{"formula": "N on O's site in amorphous In-Ga-Zn oxide (In:Ga:Zn = 2:1:2)", "case": "charge 0, with N bonded to Zn at 1.98 Å, In at 2.08 Å, In at 2.12 Å", "xc": "r2SCAN", "remark": "a learned potential made the glass", "net charge on that N (Bader partitioning) [e]": -1.14}
{"formula": "N-doped amorphous In-Zn-O (one N_O, In:Zn = 1:1)", "case": "net charge 0, bond distances: N-Zn 1.93 Å, N-In 2.08/2.19 Å", "xc": "r2SCAN", "remark": "a learned potential made the glass", "net charge on that N (Bader partitioning) [e]": -1.10}
{"formula": "nitrogen-on-oxygen substitutional defect in InGaZnO4 (amorphous)", "case": "0 charge state, N coordinated by two Ga (1.87, 1.91 Å) and one Zn (1.97 Å)", "xc": "r2SCAN", "remark": "a learned potential made the glass", "net charge on that N (Bader partitioning) [e]": -1.21}
{"formula": "nitrogen substituting for oxygen in amorphous indium gallium zinc oxide (In:Ga:Zn = 2:1:1)", "case": "net charge 0, bond distances: N-Ga 1.92 Å, N-In 2.08/2.15 Å", "xc": "r2SCAN", "remark": "a learned potential made the glass", "net charge on that N (Bader partitioning) [e]": -1.12}
{"formula": "N-doped amorphous Ga-Zn-O (one N_O, Ga:Zn = 1:5)", "case": "charge 0, with N bonded to Zn at 1.88 Å, Ga at 1.88 Å, Zn at 1.90 Å", "xc": "r2SCAN", "remark": "a learned potential made the glass", "net charge on that N (Bader partitioning) [e]": -1.14}
{"formula": "nitrogen substituting for oxygen in amorphous indium gallium zinc oxide (In:Ga:Zn = 3:2:1)", "case": "0 charge state, N coordinated by two Ga (1.92, 1.99 Å) and one In (2.19 Å)", "xc": "r2SCAN", "remark": "a learned potential made the glass", "net charge on that N (Bader partitioning) [e]": -1.11}